Simulation summary

compound; space group; case; theory; result
NbCoSi; Pnma; (001) surface, ending in Nb over Si; r²SCAN; change in distance of the outermost Nb atoms from the slab midplane on relaxation -0.17 Å
Cd4Te3S(1 1 0); Pmn21, No. 31; outermost layer Te, subsurface Cd and Te; r2SCAN+rVV10; change in distance of the outermost Te atoms from the slab midplane on relaxation 0.14 Å